Simulation summary

Compound & System & Functional & Remark & Result \\
\hline
amorphous SiO2 with 4.1 OH per nm² & reaction O-H* + MoCl5 → O-MoCl4* + HCl at a full inhibitor layer of tris(dimethylamino)(methyl)silane (bound by SiMe(NMe2)3 + H* → SiC5H15N2* + C2H7N; 1.4 per nm²), less one molecule per cell,, 1.45 nm² cell & r2SCAN+rVV10 & not checked against measurements; one patch of a glass that a learned potential made; the slab has a lower form & transition-state energy (relative to the separated reactants) -0.50 eV; activation barrier (from the adsorbed state) 0.82 eV; shift of the transition-state energy by the inhibitor (inhibited less uninhibited surface, each at its best site) -0.09 eV; reaction energy (from the separated reactants to the adsorbed products) -0.67 eV; reaction energy (from the separated reactants to the separated products) -0.31 eV \\
near-interface Si dangling bond backed by three Si, Al$_2$O$_3$ on Si(001) & 0.9 Å into the Si from interface 1, the upper (001) face of Si against Al2O3, total charge 0, reaction: Si• + H2O → Si-OH + H & HISS & one path at one site in one model; the bonds that change differ from those named; the released atom ends up bonded, not free; not checked against measurements & energy of the transition state relative to the neutral dangling bond alone and H2O in the gas 0.32 eV; energy of the final state relative to the neutral dangling bond alone and H2O in the gas -1.84 eV \\